Al2Mg3Sr (C2/m, monoclinic) | r2SCAN meta-GGA | CIELAB lightness L*: 84 | a* value: 1 | colour coordinate b*: -4 | chroma C*: 4